Calculated properties

r2SCAN+rVV10 gives interstitial H in 2H-MoTe2 (P63/mmc) a hydrogen Bader net charge at a total defect charge of +1 of -0.37 e and a hydrogen Bader net charge at a total defect charge of 0 of -0.33 e.